Compound, Symmetry, Case, Functional, Remark, Result, lab value
cinnabar-type HgSe, #154, -, r2SCAN+D3(BJ), -, unit-cell parameter a 4.320 Å; c 9.822 Å, -
Al2Ni2Se5, #164, "sheet, 1 ML", SCAN+rVV10, not the ground state; doubtful, E_vac − E_F 3.89 eV, -
Cl3Rb, #166, "F-on-Cl substitution (FCl) (2-fold site), 8.33% F substitution", PBE0, doubtful, calculated widest gap in the density of states around E_F 3.791 eV, -
Sr4Pb4Si3Ge, Pm, -, r2SCAN, -, mean atomic volume 29.0 Å3/atom, -
Ag5Cl5Hg4P8, #12, "neutral Cu interstitial (Cu_i), 44-site supercell, all Δμ = 0 relative to the elemental phases", LDA, doubtful: it includes the strain energy of another functional's geometry, ΔE_f 0.63 eV, -
Sn3Te4, #166, "Bi-on-Sn substitution (BiSn) (site 2 of 2), 1 in every 12 substituted", rVV10, -, density of electronic states g(E) within roughly 0.4 eV on either side of the Fermi level 0.540 states/eV per atom, -
Se5Ta3Te, #8, -, MACE-MPA-0 (machine-learned potential), doubtful: it includes the strain energy of another functional's geometry, heat of formation -0.73 eV per atom, -
BaLi2Mg2Si2, #166, "(10-10) facet, slab thickness = 6.5 Å", HSE06, doubtful: it includes the strain energy of another functional's geometry, surface energy per unit area 1.01 J/m², -
IrNb2Rh, #123, -, BLYP, doubtful: it includes the strain energy of another functional's geometry, heat of formation -0.47 eV per atom, -
C2Nb, #194, -, r2SCAN, -, heat of formation 0.73 eV per atom, -
CoIrLaO6, #149, "(11-20) facet, slab thickness = 10.1 Å", r2SCAN+rVV10, "doubtful: the run may have ended in a false, metastable or unconverged electronic or spin state", density of electronic states g(E) within roughly 0.2 eV on either side of the Fermi level 0.288 states/eV per atom; spin polarization around the Fermi energy -4.66 %; highest spin moment of any atom 1.944 μ_B, -
Ag2SnSbTe4, P2/m, "neutral Sn-on-Sb antisite, 32-atom cell, from the pure elements", LDA, doubtful: it includes the strain energy of another functional's geometry, ΔE_f -0.35 eV, -
TiAu4, C2/m, "Ga substituting for Au, 1 in 24", r2SCAN, -, substitutional energy 0.67 eV, -
thortveitite-type In2Ge2O7, C2/m, "Cr substituting for In, 1 in 6", GW (G0W0@HSE06), -, calculated widest gap in the density of states around E_F 3.975 eV; calculated HOMO-LUMO energy gap ΔE_HL 3.975 eV, undoped In2Ge2O7 (C2/m): band gap 4.43 eV
Ga3RhSr, #107, -, HISS, -, density of electronic states g(E) within roughly 0.4 eV on either side of the Fermi level 0.397 states/eV per atom, -
Fe5Pd7, #12, "(100) facet, slab thickness = 19.8 Å", PBEsol, -, net magnetic moment μ 1.42 μ_B/atom, -
AsIr4La2P3, #115, "Ge-on-As substitution (GeAs), 1 in every 4 substituted", PBEsol, -, density of electronic states g(E) within roughly 0.4 eV on either side of the Fermi level 0.463 states/eV per atom, -
CZr2, #164, "neutral Zr self-interstitial (Zr_i), C-rich limit, 27-atom supercell", rev-vdW-DF2, doubtful: it includes the strain energy of another functional's geometry, ΔE_f 5.55 eV, -
Ag2AuPt, #187, -, r2SCAN, -, mean atomic volume 16.7 Å3/atom, -
ordered V3Sn0.5Ge0.5, #200, -, AM05, -, density of electronic states g(E) within roughly 0.4 eV on either side of the Fermi level 1.340 states/eV per atom, -
Al4Cu2NiPt, #123, -, r2SCAN, -, heat of formation -0.56 eV per atom, -
SrRhZn, Pnma, -, r2SCAN, -, density of electronic states g(E) within roughly 0.4 eV on either side of the Fermi level 0.455 states/eV per atom, -
L12 Au3Pt, -, -, PBEsol, -, v_t (polycrystal) 1.137 km/s; Debye temperature derived from elastic moduli 151.4 K, -
CrSbSe, #198, "(001) facet, slab thickness = 12.6 Å", HSE06, -, VBM depth below vacuum 5.17 eV, -
In3ScSe6Y2, #12, "(010) facet, slab thickness = 12.0 Å", PBEsol, -, calculated minimum direct band gap 0.797 eV, -
Pd6AuCu2Sn3, Pmmm, -, MS0, -, density of electronic states g(E) within roughly 0.4 eV on either side of the Fermi level 0.421 states/eV per atom, -
Ba2BiCu3O6, #123, -, r2SCAN+rVV10, -, density of electronic states g(E) within roughly 0.4 eV on either side of the Fermi level 0.424 states/eV per atom, -
CaCuO2, #123, -, TASK, -, density of electronic states g(E) within roughly 0.4 eV on either side of the Fermi level 0.168 states/eV per atom, -
ordered Sn0.125Ge0.75Si0.125, #160, "C-on-Ge substitution (CGe) (site 1 of 6), 1 in every 24 substituted", PBEsol, -, density of electronic states g(E) within roughly 0.4 eV on either side of the Fermi level 0.100 states/eV per atom, -
ringwoodite (Mg2O4Si), -, "Mn-on-Mg substitution (MnMg), 1 in every 16 substituted", PBEsol, doubtful, calculated widest gap in the density of states around E_F 1.524 eV, "undoped Mg2O4Si (forsterite, Pnma): band gap 7.8 eV"
GeLa5Se4, #87, "neutral H interstitial (H_i), 30-site supercell", r2SCAN-L, -, density of electronic states g(E) within roughly 0.4 eV on either side of the Fermi level 0.478 states/eV per atom, -
Ga3In2P2Sb3, #8, -, r2SCAN+D3(BJ)-ATM, -, calculated minimum direct band gap 0.338 eV, -